First-principles data

Crystal  System  Functional  Remark  Result
the gas-phase abstraction Co(tmeda)Cl2 + H → Co(CH3N(CH3)CH2CHN(CH3)CH3)Cl2 + H2  tmeda: tetramethylethylenediamine  transition-state theory with Eckart tunneling on ωB97M-V//ωB97X-D3(BJ)  not checked against measurements; spin-contaminated; part of the path wasn't followed, so the barrier may be higher  log₁₀ reaction probability per collision (100 °C, high-pressure limit) -8.1; log₁₀ reaction probability per collision (200 °C, high-pressure limit) -6.9; log₁₀ reaction probability per collision (300 °C, high-pressure limit) -6.1; log₁₀ reaction probability per collision (400 °C, high-pressure limit) -5.5
amorphous SiO2 with 4.1 OH per nm², carrying the product of O-H* + MoO2Br2 → O-MoO2Br* + HBr  reaction MoO2Br* + H2 → MoHO2* + HBr, 1.45 nm² cell, gas at 10 Pa  transition-state theory on r²SCAN+rVV10  not checked against measurements; no saddle was found; one patch of a glass that a learned potential made; the reference surface relaxed to a lower form; the slab has a lower form  log10 γ (γ = reaction probability per collision) at 250 °C -13.8
the gas-phase insertion MoOCl3 + SiH2 → MoO(SiH2Cl)Cl2  -  transition-state theory with Eckart tunneling on ωB97M-V//ωB97X-D3(BJ)  this method missed its lab check on rates; in ωB97M-V at 300 °C it's limited by collisions, so only an upper bound; overstated, as the saddle lies below the reactants; may be far slower at low pressure  log₁₀ reaction probability per collision (100 °C, high-pressure limit) 0.0; log₁₀ reaction probability per collision (200 °C, high-pressure limit) 0.0; log₁₀ reaction probability per collision (300 °C, high-pressure limit) 0.0; log₁₀ reaction probability per collision (400 °C, high-pressure limit) 0.0
amorphous Ta₂O₅ surface bearing 4.7 OH groups per nm²  reaction O-H* + HfCp(NMe2)3 → O-Hf(C5H5)(NMe2)2* + HNMe2 (HfCp(NMe2)3 = (cyclopentadienyl)tris(dimethylamido)hafnium), in-plane cell area 1.27 nm², pressure of the gas 10 Pa  transition-state theory on rev-vdW-DF2//r²SCAN+rVV10  this method missed its lab check on sticking probabilities; an upper limit; no saddle was found; one patch of a glass that a learned potential made; the slab has a lower form  log10 γ (γ = reaction probability per collision) at 250 °C 0.0
TiN(100) (clean surface)  reaction [C4H9O3P]H* + Ru(EtCp)(dmpd) → [C4H9O3P]Ru(EtCp)* + Hdmpd (Ru(EtCp)(dmpd) = (2,4-dimethylpentadienyl)(ethylcyclopentadienyl)ruthenium) at a full inhibitor layer of butylphosphonic acid (bound by BuPO3H2 → PC4H10O3* + ½ H2; 5.6 per nm²), in-plane cell area 1.78 nm², pressure of the gas 10 Pa  transition-state theory on rev-vdW-DF2//r²SCAN+rVV10  not checked against measurements; from a constrained structure, not a true saddle; with estimated vibrations  log10 γ (γ = reaction probability per collision) at 250 °C -88.0
gas-phase protolysis Rh(C2H4)2Cp + HCOOH → Rh(C2H4)2(HCOO) + CpH  -  transition-state theory with Eckart tunneling on ωB97M-V//ωB97X-D3(BJ)  this method missed its lab check on rates; part of the path wasn't followed, so the barrier may be higher  log₁₀ reaction probability per collision (100 °C, high-pressure limit) -21.4; log₁₀ reaction probability per collision (200 °C, high-pressure limit) -18.3; log₁₀ reaction probability per collision (300 °C, high-pressure limit) -16.2; log₁₀ reaction probability per collision (400 °C, high-pressure limit) -14.7
gas-phase insertion NbH3Cp2 + SiH2 → NbH2(SiH3)Cp2  -  transition-state theory with Eckart tunneling on ωB97M-V//ωB97X-D3(BJ)  this method missed its lab check on rates; in ωB97M-V at 300 °C it's limited by collisions, so only an upper bound; overstated, as the saddle lies below the reactants; may be far slower at low pressure  log₁₀ reaction probability per collision (100 °C, high-pressure limit) 0.0; log₁₀ reaction probability per collision (200 °C, high-pressure limit) 0.0; log₁₀ reaction probability per collision (300 °C, high-pressure limit) 0.0; log₁₀ reaction probability per collision (400 °C, high-pressure limit) 0.0
bare (110) face of molybdenum  reaction MoO2Cl2 → MoO2Cl* + Cl* at a full inhibitor layer of (dimethylamino)trimethylsilane (bound by SiMe3(NMe2) → SiC5H14N* + ½ H2; 2.0 per nm²), in-plane cell area 1.54 nm², pressure of the gas 10 Pa  transition-state theory on r²SCAN+rVV10  not checked against measurements; an upper limit; the inhibitors move aside, over an unknown barrier; with estimated vibrations  log10 γ (γ = reaction probability per collision) at 400 °C 0.0
a-Si₃N₄ surface bearing 4.3 NH₂ groups and 4.3 NH groups per nm²  reaction Mo(C6H6)2 → Mo(C6H6)* + C6H6 at a full inhibitor layer of acetic acid (bound by AcOH + NH2* → C2H3O2* + NH3; 4.3 per nm²), in-plane cell area 1.16 nm², pressure of the gas 10 Pa  transition-state theory on HSE06-D3(BJ)//r²SCAN+rVV10  not checked against measurements; a structure isn't fully relaxed; from a constrained structure, not a true saddle; its edge-sharing tetrahedra may be unusually reactive; one patch of a glass that a learned potential made; the slab has a lower form; the true top may be higher; with estimated vibrations  log10 γ (γ = reaction probability per collision) at 250 °C -14.2
pristine Si(100) with tilted dimers in a p(2×2) arrangement  reaction PCl3 → PCl2* + Cl*, in-plane cell area 1.18 nm², pressure of the gas 10 Pa  transition-state theory on HSE06-D3(BJ)//r²SCAN+rVV10  r2SCAN+rVV10 missed its lab check on sticking probabilities; an upper limit; no saddle was found  log10 γ (γ = reaction probability per collision) at 250 °C 0.0
gas-phase silylation reaction TiBr₄ + Si₂Cl₆ → Ti(SiCl₃)Br₃ + SiBrCl₃  -  transition-state theory with Eckart tunneling on ωB97M-V//ωB97X-D3(BJ)  not checked against measurements  log₁₀ reaction probability per collision (100 °C, high-pressure limit) -37.7; log₁₀ reaction probability per collision (200 °C, high-pressure limit) -31.0; log₁₀ reaction probability per collision (300 °C, high-pressure limit) -26.6; log₁₀ reaction probability per collision (400 °C, high-pressure limit) -23.5
gas-phase ligand exchange between SiCl₄ and SiH₄ to form SiHCl₃ and SiH₃Cl  -  transition-state theory with Eckart tunneling on ωB97M-V//ωB97X-D3(BJ)  not checked against measurements  log₁₀ reaction probability per collision (100 °C, high-pressure limit) -30.1; log₁₀ reaction probability per collision (200 °C, high-pressure limit) -24.5; log₁₀ reaction probability per collision (300 °C, high-pressure limit) -20.9; log₁₀ reaction probability per collision (400 °C, high-pressure limit) -18.3
amorphous HfO₂ surface bearing 6.7 OH groups per nm²  reaction O-H* + Ta(NMe2)5 → O-Ta(NMe2)4* + HNMe2 (Ta(NMe2)5 = pentakis(dimethylamido)tantalum), in-plane cell area 1.19 nm², pressure of the gas 10 Pa  transition-state theory on rev-vdW-DF2//r²SCAN+rVV10  this method missed its lab check on sticking probabilities; a lower, reacted state exists; an upper limit; no saddle was found; one patch of a glass that a learned potential made  log10 γ (γ = reaction probability per collision) at 250 °C 0.0
the gas-phase protolysis Ir(acac)(CO)2 + HCl → IrCl(CO)2 + Hacac  Hacac: acetylacetone (enol), acac: acetylacetonate  transition-state theory with Eckart tunneling on ωB97M-V//ωB97X-D3(BJ)  this method missed its lab check on rates  log₁₀ reaction probability per collision (100 °C, high-pressure limit) -13.6; log₁₀ reaction probability per collision (200 °C, high-pressure limit) -11.5; log₁₀ reaction probability per collision (300 °C, high-pressure limit) -10.2; log₁₀ reaction probability per collision (400 °C, high-pressure limit) -9.2
gas-phase reaction RuO4 + Si(OH)(CH3)(OSiH3)2 → RuO3(OSi(CH3)(OSiH3)2)(OH)  second reactant: a molecular model of a silanol beside a methyl; surface modeled: a low-k organosilicate  transition-state theory with Eckart tunneling on ωB97M-V//ωB97X-D3(BJ)  not checked against measurements  log₁₀ reaction probability per collision (100 °C, high-pressure limit) -22.0; log₁₀ reaction probability per collision (200 °C, high-pressure limit) -18.6; log₁₀ reaction probability per collision (300 °C, high-pressure limit) -16.4; log₁₀ reaction probability per collision (400 °C, high-pressure limit) -14.9
MoOCl₃ + HCl abstraction channel of the gas-phase H + MoOCl₄ reaction  -  transition-state theory with Eckart tunneling on ωB97M-V//ωB97X-D3(BJ)  not checked against measurements  log₁₀ reaction probability per collision (100 °C, high-pressure limit) -2.4; log₁₀ reaction probability per collision (200 °C, high-pressure limit) -2.2; log₁₀ reaction probability per collision (300 °C, high-pressure limit) -2.0; log₁₀ reaction probability per collision (400 °C, high-pressure limit) -1.9